First-principles data

Measurements on GeO2 (rutile, P42/mnm) find a linear thermal expansion coefficient of 1.7 10⁻⁶/K (along c, 298 K). At the r2SCAN, quasi-harmonic to first order level, α-quartz GeO2 shows an αc (300 K, r²SCAN) of 2.2 ppm/°C.
According to r2SCAN, quasi-harmonic to first order, Al3TaN4 in P63/mmc has an αc (300 K, r²SCAN) of 7.0 ppm/°C.